Crystal & System & Theory & Remark & Result \\
\hline
pristine (100) surface of TiN & reaction Ru(tmm)(CO)3 → Ru(tmm)(CO)2* + CO* (Ru(tmm)(CO)3 = tricarbonyl(trimethylenemethane)ruthenium) at a full inhibitor layer of CF3C2H4SH (bound by CF3C2H4SH → C3H4SF3* + ½ H2; 5.6 per nm²), less one molecule per cell,, surface cell area 1.78 nm², p = 10 Pa & transition-state theory on optB88-vdW//r2SCAN+rVV10 & not checked against measurements; a structure isn't fully relaxed; from a constrained structure, not a true saddle; its electronic state is in doubt; the final products' energy is unknown; with estimated vibrations & log10 of net reaction events per site per second at 150 °C, disregarding competing reactions -32.1; log10 of net reaction events per site per second at 250 °C, disregarding competing reactions -26.4; log10 of net reaction events per site per second at 350 °C, disregarding competing reactions -22.6 \\
amorphous HfO$_2$ with 6.7 OH per 100 Å² of surface & reaction [C6H5O3P]H* + Hf(NMe2)4 → [C6H5O3P]Hf(NMe2)3* + HNMe2 (Hf(NMe2)4 = tetrakis(dimethylamido)hafnium) at a full inhibitor layer of phenylphosphonic acid (bound by PhPO3H2 + OH* → PC6H5O3* + H* + H2O; 3.3 per nm²), surface cell area 1.19 nm², p = 10 Pa & transition-state theory on r2SCAN+rVV10 & not checked against measurements; from a constrained structure, not a true saddle; one patch of a glass that a learned potential made; the separated products may be too high; the top may be a constrained point on the way into the layer; with estimated vibrations & log10 of net reaction events per site per second at 150 °C, disregarding competing reactions -8.3; log10 of net reaction events per site per second at 250 °C, disregarding competing reactions -7.7; log10 of net reaction events per site per second at 350 °C, disregarding competing reactions -7.4 \\
Ru (0001), bare & reaction [C4H9S]* + TiBr4 → Br* + [C4H9S]TiBr3 at a full inhibitor layer of butanethiol (bound by BuSH → C4H9S* + ½ H2; 5.7 per nm²), less one molecule per cell,, surface cell area 1.57 nm², p = 10 Pa & transition-state theory on rev-vdW-DF2//r2SCAN+rVV10 & not checked against measurements; from a constrained structure, not a true saddle; the adsorbed precursor is ionized, so this holds only at about one per cell; the products lie above the transition state; the separated products may be too high; the top may be a constrained point on the way into the layer; with estimated vibrations & log10 of net reaction events per site per second at 250 °C, disregarding competing reactions -2.8; log10 of net reaction events per site per second at 400 °C, disregarding competing reactions -2.0; log10 of net reaction events per site per second at 550 °C, disregarding competing reactions -1.7 \\
W (110), bare & reaction Hf(NMe2)4 → C8H23HfN4* + H* (by C-H scission; Hf(NMe2)4 = tetrakis(dimethylamido)hafnium) at a full inhibitor layer of imidazole (bound by imidazole → C3H3N2* + ½ H2; 6.1 per nm²), less one molecule per cell,, surface cell area 1.48 nm², p = 10 Pa & transition-state theory on rev-vdW-DF2//r2SCAN+rVV10 & not checked against measurements; a product has no bond to the surface, and might desorb; assumes that the H is carried off; the inhibitors move aside, over an unknown barrier; with estimated vibrations & log10 of net reaction events per site per second at 150 °C, disregarding competing reactions -16.8; log10 of net reaction events per site per second at 250 °C, disregarding competing reactions -14.9; log10 of net reaction events per site per second at 350 °C, disregarding competing reactions -13.6 \\
methylated amorphous SiO$_2$ as a model for SiOCH, with 2.8 Si–CH$_3$ nm⁻² and 1.4 OH nm⁻² & reaction O-H* + Mn(iPr-amd)2 → O-Mn(iPr-amd)* + HiPr-amd (Mn(iPr-amd)2 = bis(N,N'-diisopropylacetamidinato)manganese), surface cell area 1.45 nm², p = 10 Pa & transition-state theory on HSE06-D3(BJ)//r2SCAN+rVV10 & r2SCAN+rVV10 missed its lab check on sticking probabilities; an upper limit; no saddle was found; one patch of a glass that a learned potential made; the slab may have a lower form & log10 of net reaction events per site per second at 150 °C, disregarding competing reactions 4.1; log10 of net reaction events per site per second at 250 °C, disregarding competing reactions 4.1; log10 of net reaction events per site per second at 350 °C, disregarding competing reactions 4.1; log10 of net reaction events per site per second at 450 °C, disregarding competing reactions 4.0 \\
amorphous TiO$_2$ with 4.1 OH per 100 Å² of surface & reaction O-H* + Ru(dmpd)2 → O-Ru(dmpd)* + Hdmpd (Ru(dmpd)2 = bis(2,4-dimethylpentadienyl)ruthenium), surface cell area 1.46 nm², p = 10 Pa & transition-state theory on rev-vdW-DF2//r2SCAN+rVV10 & this method missed its lab check on sticking probabilities; an upper limit; one patch of a glass that a learned potential made & log10 of net reaction events per site per second at 150 °C, disregarding competing reactions 1.6; log10 of net reaction events per site per second at 250 °C, disregarding competing reactions 1.3; log10 of net reaction events per site per second at 350 °C, disregarding competing reactions 0.8 \\
Cu (111), bare & reaction [C4H9S]* + Hf(MeCp)2Me2 → Me* + [C4H9S]Hf(MeCp)2Me (Hf(MeCp)2Me2 = dimethylbis(methylcyclopentadienyl)hafnium) at a full inhibitor layer of butanethiol (bound by BuSH → C4H9S* + ½ H2; 6.1 per nm²), surface cell area 1.48 nm², p = 10 Pa & transition-state theory on optB88-vdW//r2SCAN+rVV10 & not checked against measurements; a structure isn't fully relaxed; a surface atom is drawn up, over an unknown barrier; an inhibitor lifts off the surface, over an unknown barrier; from a constrained structure, not a true saddle; its electronic state is in doubt; the final products' energy is unknown; with estimated vibrations & log10 of net reaction events per site per second at 150 °C, disregarding competing reactions -34.9; log10 of net reaction events per site per second at 250 °C, disregarding competing reactions -28.7; log10 of net reaction events per site per second at 350 °C, disregarding competing reactions -24.4 \\
amorphous Al$_2$O$_3$ with 7.2 OH per 100 Å² of surface & reaction O-H* + ZnEt2 → O-ZnEt* + C2H6 (ZnEt2 = diethylzinc) at a full inhibitor layer of aniline (bound by aniline + OH* → C6H6N* + H2O; 4.5 per nm²), less one molecule per cell,, surface cell area 1.11 nm², p = 10 Pa & transition-state theory on r2SCAN+rVV10 & not checked against measurements; crowded by its periodic images; one patch of a glass that a learned potential made; the slab has a lower form; with estimated vibrations & log10 of net reaction events per site per second at 150 °C, disregarding competing reactions -4.5; log10 of net reaction events per site per second at 250 °C, disregarding competing reactions -4.1; log10 of net reaction events per site per second at 350 °C, disregarding competing reactions -3.7 \\
2×1-reconstructed Ge(100) with both atoms of each dimer terminated by one H apiece & reaction PH2(tBu) → PH(tBu)* + H* (PH2(tBu) = (tert-butyl)phosphine), surface cell area 1.28 nm², p = 10 Pa & transition-state theory on rev-vdW-DF2//r2SCAN+rVV10 & this method missed its lab check on sticking probabilities; the product can fall back, so it assumes a further step that takes 1 s & log10 of net reaction events per site per second at 150 °C, disregarding competing reactions -10.3; log10 of net reaction events per site per second at 250 °C, disregarding competing reactions -10.9; log10 of net reaction events per site per second at 350 °C, disregarding competing reactions -11.2; log10 of net reaction events per site per second at 450 °C, disregarding competing reactions -11.5 \\
amorphous Ta2O5 with 4.7 OH per nm² & reaction MoCl5 → MoCl4* + Cl* at a full inhibitor layer of butanethiol (bound by BuSH + OH* → C4H9S* + H2O; 3.1 per nm²), less one molecule per cell,, 1.27 nm² cell, gas at 10 Pa & transition-state theory on rev-vdW-DF2//r2SCAN+rVV10 & not checked against measurements; from a constrained structure, not a true saddle; in the adsorbed product the ligand only bridges to the surface; no saddle was found; one patch of a glass that a learned potential made; other bonds change too; the inhibitors move aside, over an unknown barrier; the product can fall back, so it assumes a further step that takes 1 s; the slab has a lower form; with estimated vibrations & log10 of net reaction events per site per second at 250 °C, disregarding competing reactions -3.4; log10 of net reaction events per site per second at 400 °C, disregarding competing reactions -5.7; log10 of net reaction events per site per second at 550 °C, disregarding competing reactions -7.1 \\
a-Si$_3$N$_4$ with 4.3 NH$_2$/nm² and 4.3 NH/nm² & reaction [C5H7O2]* + Ru(cymene)(chd) → [C5H7O2]Ru(cymene)* + chd (Ru(cymene)(chd) = (1,3-cyclohexadiene)(p-cymene)ruthenium) at a full inhibitor layer of acetylacetone (enol) (bound by Hacac + NH2* → C5H7O2* + NH3; 3.4 per nm²), surface cell area 1.16 nm², p = 10 Pa & transition-state theory on rev-vdW-DF2//r2SCAN+rVV10 & not checked against measurements; its edge-sharing tetrahedra may be unusually reactive; no saddle was found; one patch of a glass that a learned potential made; the products lie above the transition state; the slab has a lower form; with estimated vibrations & log10 of net reaction events per site per second at 150 °C, disregarding competing reactions -22.8; log10 of net reaction events per site per second at 250 °C, disregarding competing reactions -18.1; log10 of net reaction events per site per second at 350 °C, disregarding competing reactions -15.0 \\